DFT results

SrCo₂GeN (Cmcm), neutral Co-on-Ge antisite, cell size N_atoms = 30 / DFT-HSE06 (remark: doubtful: the cells may be in different spin or electronic states, so their differences needn't come from the stated change) / cell spin magnetic moment: 24.96 μB / largest atomic spin magnetic moment: 2.198 μB
CsBeBr₃ (C2/m), Te-on-Br substitution (5-fold site), substitution level 1/24 / MS-B86bl / cell spin magnetic moment: 1.002 μB / largest atomic spin magnetic moment: 0.456 μB
RbAuCl4 (C2/c), Se substituting for Cl (4-fold site), 1 in 24 / DFT-r2SCAN / cell spin magnetic moment: 1 μB / largest atomic spin magnetic moment: 0.560 μB
Al₂O₃ (Pbcn), As-on-O substitution (site 1 of 2), substitution level 1/24 / DFT-PBEsol / cell spin magnetic moment: 1 μB / largest atomic spin magnetic moment: 0.284 μB
YGa₆AlN₈ (P4̄2m), neutral vacancy on the N sublattice (next to 3 Ga and 1 Y), cell size N_atoms = 32 / optPBE-vdW (remark: doubtful) / cell spin magnetic moment: 0.405 μB / largest atomic spin magnetic moment: 0.075 μB
InGa5P3As3 (P3m1), Zn substituting for In, 1 in 4 / DFT-PBEsol (remark: doubtful) / cell spin magnetic moment: 0.556 μB / largest atomic spin magnetic moment: 0.055 μB
β-ZnC₂O₄, Ga-on-Zn substitution, substitution level 1/6 / DFT (LDA) / cell spin magnetic moment: 1 μB / largest atomic spin magnetic moment: 0.077 μB
In₄P₂AsSb (Pm), neutral vacancy on the P sublattice (site 4 of 4), cell size N_atoms = 32 / DFT-HSE06 (remark: doubtful) / cell spin magnetic moment: 0.000 μB / largest atomic spin magnetic moment: 0.000 μB
YTiSi₂O₇ (C2), neutral vacancy on the O sublattice (site 4 of 4), cell size N_atoms = 33 / DFT-PBEsol / cell spin magnetic moment: 3 μB / largest atomic spin magnetic moment: 0.722 μB
AgNCO (P2₁/m), As-on-O substitution, substitution level 1/8 / r²SCAN+D4 / cell spin magnetic moment: 1 μB / largest atomic spin magnetic moment: 0.119 μB
L12-ordered CrPt₃, In-on-Cr substitution, substitution level 1/8 / BLYP (remark: doubtful) / cell spin magnetic moment: 19.03 μB
Cs2Zn3S4 (Ibam), neutral Zn vacancy (site 1 of 2), 36-atom cell / r²SCAN+D4 / cell spin magnetic moment: 2 μB / largest atomic spin magnetic moment: 0.294 μB
Hf₂WTiO₈ (Pm), Nb-on-Hf substitution (site 1 of 2), substitution level 1/4 / DFT-r2SCAN (remark: doubtful: the cells may be in different spin or electronic states, so their differences needn't come from the stated change) / cell spin magnetic moment: 2.999 μB
Sr₂AlBiO₆ (P2₁/c), neutral vacancy on the Bi sublattice, cell size N_atoms = 40 / PBEsol+D3 / cell spin magnetic moment: 5 μB / largest atomic spin magnetic moment: 0.664 μB
Na₂SnBr₄ (Cmmm), neutral vacancy on the Br sublattice (5-fold site), cell size N_atoms = 28 / DFT-r2SCAN / cell spin magnetic moment: 1 μB / largest atomic spin magnetic moment: 0.379 μB
hexagonal KLiSO₄, neutral vacancy on the Li sublattice, cell size N_atoms = 42 / DFT-PBEsol / cell spin magnetic moment: 1 μB / largest atomic spin magnetic moment: 0.066 μB
LiNbO3-type ZnTiO₃, W-on-Zn substitution, substitution level 1/8 / DFT-r2SCAN / cell spin magnetic moment: 2 μB
ZrSiO₄ (I4₁/amd), Be-on-Si substitution, 12.5% Be substitution / DFT-PBEsol / cell spin magnetic moment: 1.928 μB / largest atomic spin magnetic moment: 0.268 μB
C40 MoSi₂, Fe-on-Mo substitution, substitution level 1/9 / LDA+U / cell spin magnetic moment: 2.031 μB / largest atomic spin magnetic moment: 2.405 μB
Mg4CdZn3O8 (Pm), neutral Zn vacancy (site 3 of 3), 32-atom cell / DD-RSH-CAM / cell spin magnetic moment: 2 μB / largest atomic spin magnetic moment: 0.611 μB
H₂Cu₃O₂F₄ (P2₁/c), neutral vacancy on the Cu sublattice (site 2 of 2), cell size N_atoms = 44 / DFT-PBEsol (remark: not the ground state; doubtful: the moment doesn't fit the electron count, so bands are partly filled on this k-mesh) / cell spin magnetic moment: 8.643 μB / largest atomic spin magnetic moment: 0.928 μB
La3TaO7 (P-1), N substituting for O (site 6 of 7), 1 in 28 / r²SCAN+D3(BJ) / cell spin magnetic moment: 1 μB / largest atomic spin magnetic moment: 0.706 μB
Ba₃SrNb₂O₉ (P3̄m1), Pt-on-Nb substitution, substitution level 1/4 / DFT-r2SCAN / cell spin magnetic moment: 1 μB / largest atomic spin magnetic moment: 0.406 μB
MnPbTeO₆ (P312), F-on-O substitution, 16.7% F substitution / DFT-PBEsol (remark: not the ground state) / cell spin magnetic moment: 4 μB / largest atomic spin magnetic moment: 3.247 μB